Computed values

When a (103)-oriented tetragonal FeLaSrO4 surface (#107) is calculated with r²SCAN, the surface formation energy is 1.2 J m⁻².
When a (100)-oriented orthorhombic Co3Mn2Si surface (#65) is calculated with r²SCAN, the surface formation energy is 2.3 J m⁻².
When the (001) surface of MnIrCl6 (C2) is calculated with r²SCAN, the surface formation energy is 0.0 J m⁻².
When a (102)-oriented tetragonal BeMgSe2 surface (#122) is calculated with r2SCAN+rVV10, the surface formation energy is 0.6 J m⁻².
When a (100)-oriented cubic RhSbSe surface (#198) is calculated with r2SCAN+rVV10, the surface formation energy is 1.2 J m⁻².
We ran r2SCAN+rVV10 on the (112) surface of Rb2N2Cl (C2/m) and found that its surface formation energy is 0.3 J m⁻².
We ran r²SCAN on a (311)-oriented cubic Cu7Pd surface (#225) and found that its surface formation energy is 1.8 J m⁻².
When the (0001) surface of Sc2GeTe4 (R-3m) is calculated with r2SCAN+rVV10, the surface formation energy is 0.1 J m⁻².
We ran r2SCAN+rVV10 on a (111)-oriented cubic trinickel silicide surface (#221) (non-spin-polarized) and found that its surface formation energy is 2.5 J m⁻².
When a (10-2)-oriented monoclinic Zn2GeSiN4 surface (#4) is calculated with r²SCAN, the surface formation energy is 2.0 J m⁻².
We ran r2SCAN+rVV10 on the (101) surface of Li2(OH)I (Pnma) and found that its surface formation energy is 0.3 J m⁻².
We ran r²SCAN on the (201) surface of InSbSe (Pnma) (remark: may be polar) and found that its surface formation energy is 0.5 J m⁻².
We ran r²SCAN on a (110)-oriented cubic Fe2Sc surface (#227) and found that its surface formation energy is 2.1 J m⁻².
When a (110)-oriented weberite-type calcium pyroantimonate surface is calculated with r2SCAN+rVV10, the surface formation energy is 1.5 J m⁻².
When a (110)-oriented tetragonal Nb5Te4 surface (#87) is calculated with r²SCAN, the surface formation energy is 0.4 J m⁻².
We ran PBEsol on a (10-2)-oriented monoclinic Ta2KSe4 surface (#6) and found that its surface formation energy is 0.3 J m⁻².
We ran r²SCAN on the (010) surface of GaSi3C3N (Pm) and found that its surface formation energy is 2.7 J m⁻².
We ran r²SCAN on a (101)-oriented orthorhombic VIn3O7 surface (#63) (remark: may be polar) and found that its surface formation energy is 1.1 J m⁻².
We ran r²SCAN on a (112)-oriented tetragonal GaHf2Sb3 surface (#115) and found that its surface formation energy is 1.1 J m⁻².
We ran r²SCAN on the (131) surface of YMg2In3 (Cmmm) and found that its surface formation energy is 0.8 J m⁻².
When a (310)-oriented orthorhombic GaCdAgTe3 surface (#20) is calculated with r2SCAN+rVV10, the surface formation energy is 0.4 J m⁻².
When a (112)-oriented tetragonal ZnCuAgGeTe4 surface (#82) is calculated with r²SCAN, the surface formation energy is 0.4 J m⁻².
We ran r²SCAN on a (11-20)-oriented trigonal Al3CuCo surface (#156) (non-spin-polarized) and found that its surface formation energy is 1.8 J m⁻².
When a (101)-oriented tetragonal Bi2ZnNd surface (#129) is calculated with r2SCAN+rVV10, the surface formation energy is 0.6 J m⁻².